{"formula": "bare (001) surface of monoclinic HfO₂", "case": "surface Hf atom (bonded to 4 O, and to O and C of the adsorbate; 0.7 Å below the adsorbate-free surface's top heavy atom) beside reacted AlMe2(OiPr) (split into C4H10AlO (on Hf and O) and CH3 (on Hf)), coverage 0.95 per nm²", "xc": "HSE06 ΔSCF on r²SCAN+rVV10 geometries", "remark": "its lab check passed, but had no case like this; the surface is metastable, as it has a lower form; its calibration, in a metal, may not carry over; other products may be lower; less sure for a transition metal in a compound", "Hf 4f7/2 core ionization energy (relative to the vacuum level of the surface with no adsorbate, calibrated using one experimental peak) [eV]": 22.15}